{"formula": "cubic WFeGe", "sg": "F-43m", "case": "temperature: 900, bands: hse06, carriers: holes, doping: 19", "xc": "r2SCAN's bands fitted to HSE06's (with spin-orbit coupling)", "input bandgap (HSE06+SOC) [eV]": 0.82}
{"formula": "rhombohedral MgAs2Te4", "sg": "R-3m", "case": "temperature: 300, bands: hse06, carriers: electrons, doping: 19", "xc": "r2SCAN's bands fitted to HSE06's (with spin-orbit coupling)", "input bandgap (HSE06+SOC) [eV]": 0.66}
{"formula": "rhombohedral LiGe2SbTe4", "sg": "R3m", "case": "temperature: 600, bands: hse06, carriers: holes, doping: 19", "xc": "r2SCAN's bands fitted to HSE06's (with spin-orbit coupling)", "input bandgap (HSE06+SOC) [eV]": 0.61}
{"formula": "trigonal LuCuZnAs2", "sg": "P3m1", "case": "temperature: 900, bands: hse06, carriers: electrons, doping: 19", "xc": "r2SCAN's bands fitted to HSE06's (with spin-orbit coupling)", "input bandgap (HSE06+SOC) [eV]": 0.46}
{"formula": "tetragonal CuAu2TaTe4", "sg": "P-42c", "xc": "r2SCAN's bands fitted to HSE06's (with spin-orbit coupling)", "input bandgap (HSE06+SOC) [eV]": 1.49}
{"formula": "orthorhombic HgAs4", "sg": "P212121", "case": "temperature: 600, bands: hse06, carriers: electrons, doping: 19", "xc": "r2SCAN's bands fitted to HSE06's (with spin-orbit coupling)", "input bandgap (HSE06+SOC) [eV]": 1.08}
{"formula": "cubic Cu3TaTe4 (copper tantalum telluride)", "sg": "P-43m", "case": "temperature: 600, bands: hse06, carriers: holes, doping: 19", "xc": "r2SCAN's bands fitted to HSE06's (with spin-orbit coupling)", "input bandgap (HSE06+SOC) [eV]": 1.65}
{"formula": "monoclinic NbSeBr3", "sg": "P2/c", "xc": "r2SCAN's bands fitted to HSE06's (with spin-orbit coupling)", "input bandgap (HSE06+SOC) [eV]": 1.68}
{"formula": "orthorhombic PdSiSe", "sg": "Pca21", "case": "temperature: 900, bands: hse06, carriers: holes, doping: 19", "xc": "r2SCAN's bands fitted to HSE06's (with spin-orbit coupling)", "input bandgap (HSE06+SOC) [eV]": 0.41}
{"formula": "In2S3", "sg": "Fddd", "case": "temperature: 300, bands: hse06, carriers: electrons, doping: 19", "xc": "r2SCAN's bands fitted to HSE06's (with spin-orbit coupling)", "input bandgap (HSE06+SOC) [eV]": 1.84}
{"formula": "orthorhombic Y3InTe6", "sg": "Cmc21", "case": "temperature: 900, bands: hse06, carriers: holes, doping: 19", "xc": "r2SCAN's bands fitted to HSE06's (with spin-orbit coupling)", "input bandgap (HSE06+SOC) [eV]": 1.23}
{"formula": "monoclinic Si2Te3 (disilicon tritelluride)", "sg": "C2/m", "case": "temperature: 900, bands: hse06, carriers: electrons, doping: 19", "xc": "r2SCAN's bands fitted to HSE06's (with spin-orbit coupling)", "input bandgap (HSE06+SOC) [eV]": 2.28}